Hf$_3$Zr$_2$C$_5$ in #166, -1% uniaxial strain parallel to [0001] | SCAN | theoretical band gap 0.00 eV
FeSi-type CoSi | PW91 | cell volume per atom 11.0 Å^3/atom
Sr$_2$SnNbO$_6$ in #123 | PBEsol | cell volume per atom 13.4 Å^3/atom
Ni$_2$GeSi in #4 | MACE-MPA-0 (machine-learned potential) | cell volume per atom 12.1 Å^3/atom